HSE06 gives CaAl<sub>2</sub>Se<sub>4</sub> (Fddd) a theoretical smallest direct gap of 3.91 eV, a ρ of 3.84 g cm⁻³ and a decomposition energy ΔE<sub>d</sub> (compound minus competing phases) of -20 meV atom⁻¹.

HSE06 predicts that Hg4MnTe4Se (I-4) has a theoretical smallest direct gap of 0.63 eV.